## MoAu5 (P-62m)
SevenNet-l3i5 (machine-learned potential) results
elastic stiffness c44: 17.77 GPa
νH: 0.431
isotropic aggregate VP: 2.967 km s⁻¹
polycrystalline shear wave velocity: 1.034 km s⁻¹
Debye temperature from elastic constants: 133.7 K